* Cd₆ZrO₈ (#225): r²SCAN+D3(BJ) ΔEf -1.7 eV/atom
* BaMnWO₆ (#149): GGA-PBEsol ΔEf -2.4 eV/atom
* TlCdRhCl₆ (#149): PET-MAD-S 1.6 (machine-learned potential) ΔEf -1.1 eV/atom
* Ga₂Al₂PSbAs₂ (#42): LDA ΔEf -0.3 eV/atom
* Cu₂Al₃ (#164): LDA ΔEf -0.2 eV/atom
* WTaGe₂Si₂ (#38): GGA-PBEsol ΔEf -0.3 eV/atom
* CdSc₃O (#221): r²SCAN ΔEf -1.5 eV/atom
* Ag₂AlGaS₃Te (#1): HSE ΔEf -0.7 eV/atom
* ScSbO4 (P2/c): SevenNet-l3i5+D3(BJ) (machine-learned potential) ΔEf -2.4 eV/atom
* Sr₂TeH₂ (#139): r²SCAN ΔEf -1.2 eV/atom
* GaSeI (#12): LDA (remark: doubtful: it includes the strain energy of another functional's geometry) ΔEf -0.6 eV/atom
* Ba₄Zn₂Sb₃P (#8): MACE-MPA-0 (machine-learned potential) ΔEf -0.9 eV/atom
* Hf₄Nb₄MgIn (#65): PET-OMat-S (machine-learned potential) ΔEf -0.1 eV/atom
* CdZn₃S₃Se (#156): r²SCAN ΔEf -0.9 eV/atom
* Sr₂Si₃Al (#187): GGA-PBEsol ΔEf -0.4 eV/atom
* LuMn2O6 (P-31m): r²SCAN ΔEf -2.4 eV/atom
* Mo₂S₃Se (#6): vdW-DF3-opt1 ΔEf -1.0 eV/atom
* Zn₅S₂SeTe₂ (#160): r²SCAN+SOC (remark: doubtful: it includes the strain energy of another functional's geometry) ΔEf -0.7 eV/atom
* TaRu (#62): PET-OMat-S (machine-learned potential) ΔEf -0.3 eV/atom
* ZnTiN₂ (#122): r²SCAN ΔEf -1.1 eV/atom
* NiPtF6 (R-3): BLYP ΔEf -1.7 eV/atom
* ScZrMn4 (F-43m): AM05 ΔEf -0.2 eV/atom
* HfTiSnPtSe₈ (#10): optB86b-vdW (remark: doubtful: it includes the strain energy of another functional's geometry) ΔEf -0.7 eV/atom
* LiScRhP (#216): HSE ΔEf -1.0 eV/atom